compound  system  theory  remark  ΔIIR gained per cell (equal-height single line) [km/mol]
clean Si(001)-2×1  gain peak (mostly the Si-H stretch of SiH bonded to two Cl and Ge) in the infrared difference spectrum (after less before, reacting groups only, field normal to the surface, 20 cm-1 line width) of the step SiH2Cl2(g) → SiHCl2* + H* (at neighbouring atoms of two dimers in one row (bare Ge and bare Ge)), 2.4 nm² cell  r2SCAN+rVV10  not checked against measurements; this method's intensities are noisy on Si and Ge, and weak ones by twofold or more; the product may have lower forms  12
a-SiO2 with 4.1 surface OH sites per nm²  gain peak (mostly the antisymmetric Si-O stretch of O bonded to two Si) in the infrared difference spectrum (after less before, reacting groups only, field normal to the surface, 20 cm-1 line width) of the step O-H* + SiCl4 → O-SiCl3* + HCl, 1.5 nm² cell  r2SCAN+rVV10  not checked against measurements; one small patch, and a learned potential made the glass; the product may have lower forms  210
bare AlN(10-10)  gain peak (mostly the symmetric C-H stretch of CH3 bonded to N) in the infrared difference spectrum (after less before, reacting groups only, field normal to the surface, 20 cm-1 line width) of the step SiMe3(NMe2) → SiMe3* + NMe2*, 0.9 nm² cell  r2SCAN+rVV10  not checked against measurements; the product may have lower forms  13
hydroxylated (0001) surface of α-Al2O3 at a bridging OH coverage of 15.3 nm⁻²  gain peak (mostly the bend of OH bonded to two Al and Mo) in the infrared difference spectrum (after less before, reacting groups only, field normal to the surface, 20 cm-1 line width) of the step O-H* + MoOCl4 → O-MoOCl3* + HCl, 1.4 nm² cell  r2SCAN+rVV10  not checked against measurements; the product may have lower forms  16
H-terminated Ge(100)-(2×1) (one H per dimer atom)  gain peak (mostly the rock of CH3 bonded to N; the 2nd highest in wavenumber of 3 such) in the infrared difference spectrum (after less before, reacting groups only, field normal to the surface, 20 cm-1 line width) of the step Ge-H* + Hf(NMe2)4 → Ge-Hf(NMe2)3* + HNMe2, 1.3 nm² cell  r2SCAN+rVV10  not checked against measurements; this method's intensities are noisy on Si and Ge, and weak ones by twofold or more; the product may have lower forms  3.7